Computed values

hydroxylated α-cristobalite SiO₂(101) (single silanols, 4.9 OH/nm²), reaction O-Si(SiCl3)Cl2* + NH3 → O-SiCl2(NH2)* + SiHCl3 (co-reactant's ligand exchange; following O-H* + Si2Cl6 → O-Si(SiCl3)Cl2* + HCl; the grafted Si is bonded to one O of the surface; SiCl3 = trichlorosilyl), 1.63 nm² supercell by transition-state theory on HSE06-D3(BJ)//r2SCAN+rVV10 (remark: r2SCAN+rVV10 missed its lab check on barriers) → log10 of the reaction rate per free site (s⁻¹) from the gas phase at 1 Torr and 100 °C -5.9, log10 of the reaction rate per free site (s⁻¹) from the gas phase at 1 Torr and 200 °C -4.4, log10 of the reaction rate per free site (s⁻¹) from the gas phase at 1 Torr and 300 °C -3.5, log10 of the reaction rate per free site (s⁻¹) from the gas phase at 1 Torr and 400 °C -2.8, log10 of the rate constant (s⁻¹) for reaction from the adsorbed state at 100 °C -1.8, log10 of the rate constant (s⁻¹) for reaction from the adsorbed state at 200 °C 1.3
Ge(100)-2×1 with the dangling bond of every dimer atom saturated by one H, etch step (*Ge)2(*GeH)Ge(OH) + HF(g) → (*Ge)2GeF(OH) + *GeH2 (HF breaking the Ge-Ge dimer bond), 1.28 nm² surface cell by transition-state theory on RPBE//r2SCAN+rVV10 (remark: r2SCAN+rVV10 missed its lab check on barriers) → log10 of the reaction rate per free site in s⁻¹ from the gas phase at 1 Torr and 25 °C -15.7, log10 of the reaction rate per free site in s⁻¹ from the gas phase at 1 Torr and 250 °C -7.7, log10 of the reaction rate per free site in s⁻¹ from the gas phase at 1 Torr and 600 °C -3.4, log10 of the rate constant in s⁻¹ for reaction from the adsorbed state at 25 °C -10.0, log10 of the rate constant in s⁻¹ for reaction from the adsorbed state at 250 °C -0.2